Simulation summary

Within r²SCAN+rVV10, Na2Ag3Br8 [C2/m] is found to have an average Bader volume of Na of 10.2 Å^3, an average Bader volume of Ag of 18.3 Å^3 and an average Bader volume of Br of 36.6 Å^3.